formula; system; method; remark; mean initial-state Al 2p binding energy shift relative to the average in the amorphous Al2O3 interior [eV]; lowest initial-state shift ΔE_B of the Al 2p level relative to its mean in the interior of the amorphous Al2O3 [eV]; maximum initial-state Al 2p core-level shift relative to the mean line inside the amorphous Al2O3 [eV]
Al2O3 film on the As-terminated In0.5Ga0.5As(001) substrate; model's 9 Al atoms bonded to three O and one As in the amorphous Al2O3 in a stack; PBEsol on HSE06 geometries; "atoms' shifts narrowly missed their lab check; one small model of the interface; the alloy is an ordered stand-in; the frozen core made Al's shifts 12% off in test molecules"; -0.07; -0.85; 0.36